r²SCAN+rVV10 gives GaN(10-10) terminated by one OH per top Ga and one H per top N, loaded with 4.1 HCl/nm² (0.99 nm² surface cell) (remark: a rebuilt layer, which a real surface needn't reach; from a provisional projection) a mean Cl-Ga ICOHP for added Cl bonded to 1 Ga of -6.39 eV and an average Cl–Ga ICOBI of added Cl atoms coordinated to 1 Ga of 0.81.